Computed values

Q: What does r2SCAN+rVV10 give for a free-standing (111) film of 5 cation layers cut from polar orthorhombic (Pca21) HfO2 (polar axis c, with 4 × (O replaced by 2 F) on each face per 45 Å² cell) (remark: not checked against measurements; includes the effect of the field from its faces' net charge)?
A: The excess stress per surface in the direction of the 7.11 Å cell edge (positive values tensile) is -0.46 N/m, the surface excess stress per side of the slab, at right angles to the 7.11 Å cell axis (negative if compressive) is 0.23 N/m and the abs. excess shear stress (per face, along the 7.11 Å cell axis) is 0.29 N/m.